DFT results

We ran GGA-PBE on Zn4GeSiO8 (I-4) (remark: doubtful) and found that its hole mass (harmonic mean over directions) is 2.801 m_e. We ran GGA-PBEsol on trigonal ordered Mg<sub>0.5</sub>Zn<sub>0.5</sub>Se (P3m1) and found that its hole mass (harmonic mean over directions) is 0.406 m_e. When trigonal Br2 Cs1 Tl1 (P-3m1) is calculated with GGA-PBEsol, the hole mass (harmonic mean over directions) is 1.433 m_e, the shear modulus (Hill average) is 5.79 GPa, the Young's modulus (Hill average) is 15.46 GPa, the elastic constant C11 is 19.38 GPa and the elastic constant C12 is 13.12 GPa. When orthorhombic Ba1 O6 Pb1 Sr1 Zr1 (Pmmm) (in the BaSrZrTiO<sub>6</sub> lattice) is calculated with GGA-PBE, the hole mass (harmonic mean over directions) is 1.093 m_e. When orthorhombic Al1 B1 N2 (Pmc2<sub>1</sub>) is calculated with GGA-PBEsol (remark: doubtful), the hole mass (harmonic mean over directions) is 0.908 m_e. We ran GGA-PBE on orthorhombic O5 Ta2 (Pmmn) and found that its hole mass (harmonic mean over directions) is 2.286 m_e. We ran rVV10 on cubic F1 Tl1 (Fm-3m) and found that its hole mass (harmonic mean over directions) is 0.474 m_e. When Mg2Zn2S3Se (P3m1) (+2.4% biaxial strain in the (10-10) plane, other dimensions held) is calculated with BLYP+D3, the hole mass (harmonic mean over directions) is 0.624 m_e, the energy relative to the unstrained cell is 11.44 meV/atom and the mean in-plane stress, positive in tension is 3.283 GPa. When ilmenite-type LiTaO3 (R-3) is calculated with GGA-PBEsol, the hole mass (harmonic mean over directions) is 1.652 m_e. When tetragonal Ge2 O6 Ti1 Zr1 (P4mm) is calculated with DFT-LDA, the hole mass (harmonic mean over directions) is 0.605 m_e. We ran r²SCAN on tetragonal ordered Zr<sub>0.5</sub>Ti<sub>0.5</sub>O<sub>2</sub> (I-4m2) (biaxially strained by +2% in the (001) plane, cell otherwise fixed) and found that its hole mass (harmonic mean over directions) is 2.700 m_e, its energy relative to the unstrained cell is 14.10 meV/atom and its mean in-plane stress, positive in tension is 8.345 GPa. When Zr3GeO8 (Pmmm) (+2% uniaxial strain along [010]) is calculated with LAK, the hole mass (harmonic mean over directions) is 2.217 m_e, the energy relative to the unstrained cell is 5.022 meV/atom and the uniaxial stress, positive in tension is 6.747 GPa. When monoclinic Hf1 Se2 Sn1 Te2 (C2) (-0.75% strain applied along the [100] axis) is calculated with GLLB-SC, the hole mass (harmonic mean over directions) is 0.709 m_e. We ran GGA-PBE on Ba3Ti2SnO9 (Cmmm) (+1.2% uniaxial strain along [100]) (remark: doubtful) and found that its hole mass (harmonic mean over directions) is 1.267 m_e. When YGaAl2O6 (R32) is calculated with GGA-PBEsol (remark: doubtful), the hole mass (harmonic mean over directions) is 0.802 m_e. When orthorhombic F4 Pb1 Zn1 (Cmc2<sub>1</sub>) is calculated with AM05 (remark: doubtful), the hole mass (harmonic mean over directions) is 4.929 m_e. We ran DFT-LDA on monoclinic B3 N2 P1 (Cm) and found that its hole mass (harmonic mean over directions) is 0.654 m_e. When ZrTi3O8 (P2) (+0.8% uniaxial strain along [001]) is calculated with GFN1-xTB (tight binding), the hole mass (harmonic mean over directions) is 1.397 m_e, the energy relative to the unstrained cell is 0.386 meV/atom and the uniaxial stress, positive in tension is 1.536 GPa. When monoclinic O8 Rh1 Sr4 Ta1 (C2/m) is calculated with r²SCAN (remark: doubtful), the hole mass (harmonic mean over directions) is 1.979 m_e. When monoclinic Ge1 Hf2 O6 (C2) is calculated with mBJ (remark: doubtful), the hole mass (harmonic mean over directions) is 5.334 m_e. When 15R-ZnS (R3m) ([1-100], [0001] shear strain component = +2.25%) is calculated with BLYP, the hole mass (harmonic mean over directions) is 0.429 m_e, the energy relative to the unstrained cell is 0.985 meV/atom and the shear stress is 0.616 GPa. Experimentally, unstrained ZnS (phase not stated) has a hole mass of 0.58 m_e. When tetragonal Al1 In2 N3 (I-4m2) is calculated with PW91, the hole mass (harmonic mean over directions) is 0.175 m_e. We ran PW91 on orthorhombic Cd2 Hg1 S2 Se1 (Imm2) (in the HgZn<sub>2</sub>S<sub>2</sub>Se lattice) and found that its hole mass (harmonic mean over directions) is 0.194 m_e. We ran GGA-PBE on rhombohedral Ge1 Mg2 O6 Ti1 (R3) (under biaxial strain of +0.8% in the (0001) plane) (remark: doubtful) and found that its hole mass (harmonic mean over directions) is 1.792 m_e.